| compound | space group | method | remark | ΔE_mix vs. R-3m Ni3Zn3Ga and R-3m Ni3Al3Ga [meV per atom] |
|---|---|---|---|---|
| Ni3Al2ZnGa | C2/m | BLYP | doubtful: it includes the strain energy of another functional's geometry | -6.794 |
| AlGaNi3Zn2 | #12 | BLYP | doubtful: it includes the strain energy of another functional's geometry | -3.432 |